Computed values

At the GGA-PBEsol level, rhombohedral CsGeBr$_{3}$ shows a lattice constant of the cubic crystal in PBEsol of 5.471 Å, a lowest polar frequency in PBEsol of -63 cm⁻¹, negative if imaginary, a depth of the deepest polar well in PBEsol of 11 meV per formula unit, a polarisation at the well's bottom in PBEsol of 16.0 μC/cm² and a polar mode's effective charge in PBEsol of 7.94 e.